Computed values

PBEsol+DMFT predicts that Ca2MnWO6 (P21/c) (remark: not the ground state) has a largest screened d-shell local moment in the paramagnetic phase of 4.776 μ_B and a largest equal-time local magnetic moment of any d shell of 4.800 μ_B.
PBEsol+DMFT predicts that the (11-20) surface of CaNbO3 (R3c) (5.6 Å film) has a largest screened d-shell local moment in the paramagnetic phase of 0.680 μ_B and a largest equal-time local magnetic moment of any d shell of 1.516 μ_B.
PBEsol+DMFT predicts that a neutral Ru vacancy defect (VRu) in MoRuIrO6 (P3m1) (36 atoms per supercell) has a largest screened d-shell local moment in the paramagnetic phase of 1.805 μ_B and a largest equal-time local magnetic moment of any d shell of 2.163 μ_B.
PBEsol+DMFT gives La2RuIrP2O2 (P-4m2) a largest screened d-shell local moment in the paramagnetic phase of 0.033 μ_B and a largest equal-time local magnetic moment of any d shell of 1.443 μ_B.
PBEsol+DMFT predicts that kieserite-type H2NiSeO5 has a largest screened d-shell local moment in the paramagnetic phase of 1.872 μ_B and a largest equal-time local magnetic moment of any d shell of 1.908 μ_B.
PBEsol+DMFT predicts that Ti3Co2Zn (P4/mmm) has a largest screened d-shell local moment in the paramagnetic phase of 0.392 μ_B, a largest equal-time local magnetic moment of any d shell of 1.679 μ_B and a quasiparticle mass renormalization of 1.492.
PBEsol+DMFT gives In substituting for Pt in L12 Fe3Pt (Pm-3m) (1 in 8) a largest screened d-shell local moment in the paramagnetic phase of 1.922 μ_B and a largest equal-time local magnetic moment of any d shell of 2.452 μ_B.
PBEsol+DMFT predicts that Ir-site Fe (FeIr) in IrCoSi (P4/nmm) (site fraction 1/8) has a largest screened d-shell local moment in the paramagnetic phase of 2.198 μ_B and a largest equal-time local magnetic moment of any d shell of 2.493 μ_B.
PBEsol+DMFT gives Nb3MnSe6 (P6322) a largest screened d-shell local moment in the paramagnetic phase of 3.989 μ_B and a largest equal-time local magnetic moment of any d shell of 4.086 μ_B.
PBEsol+DMFT predicts that Zr5Ti3O4 (Cm) has a largest screened d-shell local moment in the paramagnetic phase of 0.108 μ_B, a largest equal-time local magnetic moment of any d shell of 1.546 μ_B and a quasiparticle mass renormalization of 1.114.
PBEsol+DMFT predicts that SrTcO3 (C2/m) has a largest screened d-shell local moment in the paramagnetic phase of 0.000 μ_B and a largest equal-time local magnetic moment of any d shell of 1.678 μ_B.
PBEsol+DMFT gives MgMoF5 (C2/c) (remark: not the ground state) a largest screened d-shell local moment in the paramagnetic phase of 2.871 μ_B and a largest equal-time local magnetic moment of any d shell of 2.966 μ_B.
PBEsol+DMFT predicts that the (0001) facet of Ni3Ge2 (R-3m) (12.2 Å thick) has a largest screened d-shell local moment in the paramagnetic phase of 0.076 μ_B, a largest equal-time local magnetic moment of any d shell of 1.005 μ_B and a quasiparticle mass renormalization of 1.326.
PBEsol+DMFT gives NiB2SiO6 (R-3) a largest screened d-shell local moment in the paramagnetic phase of 1.890 μ_B and a largest equal-time local magnetic moment of any d shell of 1.918 μ_B.
PBEsol+DMFT gives Mn3Fe4 (R3) (remark: doubtful: the result may owe much to the strain of another method's geometry) a largest screened d-shell local moment in the paramagnetic phase of 1.707 μ_B and a largest equal-time local magnetic moment of any d shell of 2.571 μ_B.
PBEsol+DMFT gives MnPd3Ga2 (P4/mmm) a largest screened d-shell local moment in the paramagnetic phase of 3.943 μ_B and a largest equal-time local magnetic moment of any d shell of 4.018 μ_B.
PBEsol+DMFT predicts that Si-site B (BSi) in Fe-langasite Ba3Fe3Si2NbO14 (site fraction 1/4) (remark: not the ground state) has a largest screened d-shell local moment in the paramagnetic phase of 4.665 μ_B and a largest equal-time local magnetic moment of any d shell of 4.697 μ_B.
PBEsol+DMFT gives CaRhGeSi2 (I4mm) a largest screened d-shell local moment in the paramagnetic phase of 0.056 μ_B and a largest equal-time local magnetic moment of any d shell of 1.105 μ_B.
PBEsol+DMFT gives Hf6ZrTiN2 (Fm-3m) a largest screened d-shell local moment in the paramagnetic phase of 0.408 μ_B, a largest equal-time local magnetic moment of any d shell of 1.668 μ_B and a quasiparticle mass renormalization of 1.108.
PBEsol+DMFT predicts that a neutral Br vacancy defect (VBr) (site 3 of 3) in NbSeBr3 (P2/c) (40 atoms per supercell) has a largest screened d-shell local moment in the paramagnetic phase of 0.999 μ_B and a largest equal-time local magnetic moment of any d shell of 1.752 μ_B.
PBEsol+DMFT predicts that V4GeSe8 (F-43m) has a largest screened d-shell local moment in the paramagnetic phase of 1.519 μ_B and a largest equal-time local magnetic moment of any d shell of 2.278 μ_B.
PBEsol+DMFT gives Ni-site Pd (PdNi) (site 1 of 2) in SrNi4O8 (R-3m) (site fraction 1/8) a largest screened d-shell local moment in the paramagnetic phase of 1.002 μ_B and a largest equal-time local magnetic moment of any d shell of 1.369 μ_B.
PBEsol+DMFT gives the (001) facet of CuTa2O6 (P-1) (5.9 Å thick) (remark: not the ground state) a largest screened d-shell local moment in the paramagnetic phase of 0.842 μ_B and a largest equal-time local magnetic moment of any d shell of 0.940 μ_B.
PBEsol+DMFT gives HfZr2TiN4 (P3m1) a largest screened d-shell local moment in the paramagnetic phase of 0.074 μ_B and a largest equal-time local magnetic moment of any d shell of 1.394 μ_B.